Crystal & Symmetry & System & Method & Result & experiment \\
\hline
FeCo$_2$Si$_6$ & Cmcm & (010) surface, spin-unpolarized & r2SCAN & surface formation energy 1.89 J/m² & - \\
β-Be$_3$N$_2$ & - & temperature: 300, bands: hse06, carriers: electrons, doping: 19 & perturbation theory (r2SCAN) & optical dielectric constant (AMSET input) 4.5 & - \\
layered perovskite Sr$_2$Nb$_2$O$_7$ & Cmc2$_1$ & - & r2SCAN, of the electrons alone, at long wavelengths & birefringence Δn 0.129; refraction index 2.087 & refractive index = 2.16 (at 589 nm, middle principal value) \\
HfTe & P-6m2 & (21-30) surface & r2SCAN & surface formation energy 0.79 J/m² & - \\
Ti$_6$Sn$_7$O$_{26}$ & P2$_1$ & - & r2SCAN & K$_0$ 187 GPa & - \\
V$_2$B$_2$C & R-3m & - & r2SCAN & mass per unit volume 5.41 g cm⁻³; cohesive energy E$_c$ 6.50 eV atom⁻¹; N(E$_F$) 0.476 per eV per atom & - \\
BiInSe$_2$ & P4/mmm & - & r2SCAN+rVV10 & mass per unit volume 7.44 g cm⁻³; formation energy with respect to competing phases 146 meV per atom; cohesive energy E$_c$ 3.02 eV atom⁻¹; N(E$_F$) 0.33 per eV per atom & - \\
Ge4Si & P41212 & - & r2SCAN & shear modulus μ 51 GPa; E-modulus 125 GPa & - \\